Calculated properties

Task: estimate the LAK result for Mo3B2 in P4/mbm, tetragonal (r2SCAN-optimized geometry).
Answer: product ρλ of resistivity and mean free path (constant mean free path, along a) 8.24 ×10⁻¹⁶ Ω m², product ρλ of resistivity and mean free path (constant mean free path, along c) 10.0 ×10⁻¹⁶ Ω m² and product ρλ of resistivity and mean free path (constant mean free path, from the conductivity's mean over directions) 8.76 ×10⁻¹⁶ Ω m²

Q: What does r2SCAN with half a core hole give for an O atom (neighbours Ga at 1.84 Å (which has 4 O), Zn at 1.94 Å (4 O), In at 2.13 Å (6 O)) in amorphous In-Ga-Zn oxide (In:Ga:Zn = 3:1:2) (defect-free, quenched sample 2, 1 eV broadening, energy scale calibrated to ZnO's measured peak) (remark: not checked against measurements; a learned potential made the glass)?
A: The peak cross-section of the O K-edge absorption (1st of 3 peaks) is 1.13 Mb, the peak cross-section of the O K-edge absorption (2nd of 3 peaks) is 1.03 Mb and the peak cross-section of the O K-edge absorption (3rd of 3 peaks) is 0.81 Mb.

Task: estimate the r2SCAN ΔSCF on HSE06 geometries result for an In atom (bonded to 5 O at 2.03 to 2.34 Å; 2.4 Å from the defect's centre; 1.4 Å into the amorphous InGaZnO4 from the interface) at an O vacancy (charge +2; 0.4 Å into the amorphous SiO2 from the interface) in a stack of SiO2 on InGaZnO4 (both amorphous, model 2) (remark: atoms' shifts narrowly missed their lab check; one small model of the interface; includes a wider rearrangement of the stack; a final state kept from drawing electrons into an empty level).
Answer: core-level In 3d binding-energy shift (relative to the mean line inside the amorphous InGaZnO4 without the defect) 1.20 eV

Task: estimate the DFT (PBEsol) result for wurtzite ZnO with Mg on 33.3% of the cation sites ((0001) film at -2% biaxial strain, one quasi-random Zn32Mg16O48 cell) (remark: not checked against measurements).
Answer: static permittivity perpendicular to c (at fixed strain) 7.76 and static permittivity along c (at fixed strain) 8.51

Q: What does RPBE//r2SCAN+rVV10 give for the reaction Hf(OiPr)4 → C12H27HfO4* + H* (by C-H scission; Hf(OiPr)4 = tetraisopropoxohafnium) on bare Ru(0001) (1.57 nm² cell) (remark: not checked against measurements)?
A: The reaction energy (from the separated reactants to the adsorbed products) is 0.81 eV.

Task: estimate the TASK on r2SCAN geometries result for In2O3 (Ia-3) at a substitutional Ge doping level of 1.9×10²¹/cm³ (6.25% of In positions) (uncharged dopants in a regular array, each next to 6 oxygen atoms, r2SCAN lattice as before doping, point symmetry -3 at the dopant, SOC ignored) (remark: not checked against measurements).
Answer: computed band gap of the undoped host 2.665 eV

Q: What does r2SCAN-D4//ωB97X-D3(BJ) give for gaseous WF5(NEt2) (name: (diethylamido)pentafluorotungsten) (remark: not checked against measurements)?
A: The vertical ionization energy is 9.58 eV, the vertical electron affinity is 1.77 eV, the adiabatic electron affinity is 2.18 eV and the anion vertical detachment energy is 2.51 eV.

Q: What does HSE06 hybrid DFT give for a Si atom (bonded to 4 Si at 2.36 Å; 8.6 Å into the Si from the interface) in a stack of SiO2/Si(110) structure after nitridation (remark: one small model of the interface)?
A: The intrinsic-atomic-orbital (IAO) charge of Si (ground state) is 0.00 e.

Task: estimate the r2SCAN+rVV10 result for α-PbO2-type TiO2 co-doped with 1 Sc on Ti sites and 1 F on O sites in 16 formula units (most stable of the configurations tested, unstressed) (remark: this method missed its lab check; these methods wrongly put other TiO2 phases below rutile; the α-PbO2-type cell's phonons weren't tested).
Answer: energy relative to the rutile phase -21.6 meV per formula unit

Task: estimate the rev-vdW-DF2 result for the reaction CH3NC(CH3)NCHO* → CH3NC(CH3)NCO* + H* on Cu(111) (remark: this method missed its lab check).
Answer: activation barrier from the adsorbed reactant 1.25 eV

Task: estimate the r2SCAN-D4//ωB97X-D3(BJ) result for the gas-phase dissociative ionization e⁻ + SbH2(NH2) → SbH(NH2) + H⁺ + 2 e⁻ (remark: not checked against measurements).
Answer: thermochemical threshold energy at 0 K 16.20 eV

Task: estimate the HSE06 hybrid DFT result for a Ti substitutional on C in 3C-SiC (using elemental reference phases for the atomic chemical potentials) (remark: a lower state may be missing; a hybrid suits this metal reservoir poorly; not checked against measurements).
Answer: formation energy with Fermi level at valence band top (charge +1) 5.19 eV and formation energy with Fermi level at valence band top (charge 0) 7.24 eV

Q: What does HSE06 on r2SCAN geometries give for a Ga atom (bonded to 4 O; 3.86 Å from the defect) at an O vacancy holding two H (charge 0; as two H on metals; the missing O was bonded to 3 Ga; nearest metals Ga at 1.9 Å, Ga at 2.0 Å, Ga at 2.4 Å, Ga at 3.3 Å and Ga at 3.4 Å) in amorphous gallium-zinc oxide (2:1 Ga:Zn) (remark: such values missed their lab check; a learned potential made the glass)?
A: The quadrupole coupling C_Q of ⁷¹Ga is -29.0 MHz.

Q: What does transition-state theory on rev-vdW-DF2//r2SCAN+rVV10 give for MoCl5 adsorbed on a full inhibitor layer of butylsilane (bound by SiH3(nBu) + H* → SiC4H11* + H2; 2.7 per nm²), less one molecule per cell, on amorphous Al2O3 with 7.2 OH per nm² (1.11 nm² cell, gas at 10 Pa) (remark: not checked against measurements; one patch of a glass that a learned potential made; the slab has a lower form; with estimated vibrations)?
A: The log10 of the equilibrium fractional coverage by the intact molecule, ignoring reactions (400 °C) is -6.0.

Q: What does HISS give for an N dangling bond (backed by two Si) near the interface of SiO2 on Si3N4 (model 2) (z = 0.9 Å into amorphous Si3N4, with z = 0 at interface 2) (remark: one site in one model; the same calculation in HSE06 missed its lab check)?
A: The transition level above valence band of amorphous Si3N4 (0/-1) is 1.58 eV.

Task: estimate the PBE0-D3(BJ)//ωB97X-D3(BJ) result for dissociative electron ionisation of an isolated CClBrI2 molecule giving neutral CBrI2, Cl⁺ and 2 outgoing electrons.
Answer: thermochemical threshold energy at 0 K 15.72 eV

Task: estimate the harmonic transition-state theory on optB88-vdW//rev-vdW-DF2 result for the reaction CuCl* → Cu* + Cl* on Al-terminated θ-CuAl2(001) precovered with 6.8 CH3 per nm² (periodic surface cell of 1.46 square nanometres) (remark: the same calculation in rev-vdW-DF2 missed its lab check on clean surfaces' barriers; the surface itself rearranges; the layer rearranges into a higher form than its reference, and a lower one may exist; an adsorbed atom has sunk below the surface; the saddle has no imaginary mode on a rigid slab).
Answer: log10 of the backward rate constant in s⁻¹ (300 °C, per site at unit coverages) 4.4

Q: What does rev-vdW-DF2 give for cyclo-C(CHCH3)CHCHCHCH adsorbed on the Al/Ir-terminated IrAl(110) surface (remark: this method missed its lab check on binding energies)?
A: The harmonic free energy of adsorption at 10 Pa (200 °C) is -0.96 eV, the harmonic free energy of adsorption at 10 Pa (300 °C) is -0.66 eV and the harmonic free energy of adsorption at 10 Pa (400 °C) is -0.37 eV.

Q: What does PBEsol with a finer k-mesh on r2SCAN+rVV10 geometries give for a shorted MIM capacitor with a wurtzite Al0.67Sc0.33N(0001) dielectric and Al(111) electrodes (8 cation planes thick, ordered alloy with zigzag chains of the rarer cation, fcc Al strained to fit the film, abrupt single-domain model, with 1/3 H added for each outermost cation at its top interface, at the top electrode) (remark: the same calculation in r2SCAN+rVV10 missed its lab check; an electrode reconstructed; includes any change in the interface's bonding)?
A: The change in the electron barrier on polarization switching (pointing away from the electrode minus toward it) is 0.05 eV.

Q: What does r2SCAN with a full core hole give for an O atom (of a hydroxyl; neighbours Zn at 1.97 Å (which has 4 O), In at 2.15 Å (5 O); H at 0.970 Å; 0.97 Å from the defect) at interstitial H (charge +1; as a hydroxyl; nearest metals Zn at 2.5 Å, In at 2.5 Å, Zn at 2.8 Å, In at 2.8 Å and Zn at 2.8 Å) in amorphous In-Ga-Zn-O (In:Ga:Zn = 1:3:6) (broadening width 1 eV, energies corrected to reproduce the experimental peak in ZnO) (remark: not checked against measurements; a learned potential made the glass)?
A: The peak cross-section of the O K-edge absorption (1st of 2 peaks) is 0.87 Mb and the peak cross-section of the O K-edge absorption (2nd of 2 peaks) is 1.60 Mb.

Task: estimate the r2SCAN-D4//ωB97X-D3(BJ) result for the gas-phase dissociation MnCpF → MnCp + F (remark: not checked against measurements).
Answer: bond dissociation energy at 0 K 5.39 eV

Q: What does ωB97X-D3(BJ) give for gaseous RhCl2Br⁺ (quartet, cation of: bromodichlororhodium) (remark: a ground state's spin is unsure)?
A: The Hirshfeld charge on the Rh atom is 0.61 e, the Hirshfeld charge on each Cl atom is 0.06 e, the Hirshfeld charge on the Br atom is 0.28 e, the Hirshfeld spin population on the Rh atom is 1.61, the Hirshfeld spin population on each Cl atom is 0.41 and the Hirshfeld spin population on the Br atom is 0.56.

Q: What does HSE06 hybrid DFT give for Be on In's site in bixbyite In2O3 in Ia-3 (on the 24d site with 6 O neighbours at a mean 2.19 Å) (remark: not checked against measurements)?
A: The highest stable charge is 3 e and the lowest stable charge is -1 e.

Q: What does ωB97M-V on a saddle from the learned potential OrbMol-v2 give for the gas-phase oxygen atom transfer (OAT) reaction of RuOF4 with CO forming RuF4 and CO2 (remark: not checked against measurements; DFT didn't confirm this saddle)?
A: The transition-state electronic energy relative to the separated reactants (singlet path) is 128.4 kJ/mol and the transition-state electronic energy relative to the separated reactants (quintet path) is 174.5 kJ/mol.

Q: What does r2SCAN meta-GGA give for F on O's site in amorphous In-Ga oxide (In:Ga = 3:1) (at an O site originally bonded to Ga at 1.91 Å, In at 2.20 Å, In at 2.21 Å, In at 2.33 Å) (remark: a learned potential made the glass; not checked against measurements; one site in one model)?
A: The reaction energy of filling the O vacancy (negative if favourable) (from ½F2, charge 0 when empty and +1 when filled, Fermi level at the conduction band minimum) is -4.96 eV and the reaction energy of filling the O vacancy (negative if favourable) (from ½F2, charge +2 when empty and +1 when filled, Fermi level at the conduction band minimum) is -3.83 eV.

Task: estimate the ωB97M-V//PBE0-D3(BJ) result for the gas-phase reaction TiBr4 + H2S → TiBr3(SH) + HBr (remark: not checked against measurements; the barrier from the reactants' complex may be much higher).
Answer: activation enthalpy at 298 K (one step, from separated reactants) 93.4 kJ/mol, Gibbs energy of activation at 298 K and 1 bar (one step, from separated reactants) 132 kJ/mol, Gibbs energy of activation at 500 K and 1 bar (one step, from separated reactants) 159 kJ/mol and Gibbs energy of activation at 700 K and 1 bar (one step, from separated reactants) 186 kJ/mol

Q: What does ωB97M-V//ωB97X-D3(BJ) give for gaseous Te(NH2) (name: amidotellurium)?
A: The Te 5p share of the orbital emptied by vertical ionization is 98 % and the root-mean-square radius of the orbital emptied by vertical ionization is 1.6 Å.

Q: What does scalar-relativistic r2SCAN give for an isolated neutral Cl–Te atom pair (putative electronic ground state)?
A: The highest occupied orbital energy (0.25 Å apart) is -2.49 eV, the highest occupied orbital energy (0.3 Å apart) is -3.41 eV, the highest occupied orbital energy (0.35 Å apart) is -2.38 eV, the highest occupied orbital energy (0.4 Å apart) is -1.96 eV, the highest occupied orbital energy (0.45 Å apart) is -2.09 eV and the highest occupied orbital energy (0.5 Å apart) is -3.12 eV.

Q: What does scalar-relativistic ωB97M-V give for an isolated pair of neutral P and Cu atoms (lowest electronic state found, head-on collision, by centre-of-mass energy) (remark: not checked against measurements)?
A: The distance of closest approach (at 1 eV) is 1.609 Å, the distance of closest approach (at 3 eV) is 1.523 Å, the distance of closest approach (at 10 eV) is 1.351 Å, the distance of closest approach (at 30 eV) is 1.134 Å, the distance of closest approach (at 100 eV) is 0.884 Å and the distance of closest approach (at 300 eV) is 0.685 Å.

Task: estimate the PBE0-D3(BJ)//ωB97X-D3(BJ) result for the gas-phase dissociative ionization e⁻ + MoCpMe2 → MoCpMe + CH3⁺ + 2 e⁻ (remark: not checked against measurements; a ground state's spin is unsure).
Answer: thermochemical threshold energy at 0 K 12.32 eV

Q: What does RPBE on rescaled r2SCAN geometries give for a freestanding [2-1-10]-oriented nanowire, 0.81 nm in diameter, of Os in P6_3/mmc, hexagonal (10-atom repeat unit, axial transport at 300 K) (remark: not checked against measurements; functionals differ widely on its moments; its moments gain little, and may vanish with more k-points)?
A: The ballistic conductance is 10.4 G₀, the ballistic conductance per cross-sectional area is 1.54 ×10¹⁵ S/m², the ratio to the bulk's ballistic conductance per area is 1.32 and the ratio to the bulk's conductivity (at the same constant relaxation time) is 0.640.

Q: What does HSE06 on r2SCAN geometries give for an O atom (bonded to 2 Ga and 1 Zn at 1.84 to 1.99 Å) in amorphous InGaZnO4 quenched at 270 K/ps (quenched sample no. 2, free of defects) (remark: such values missed their lab check; a learned potential made the glass)?
A: The quadrupole coupling C_Q of ¹⁷O is 5.69 MHz.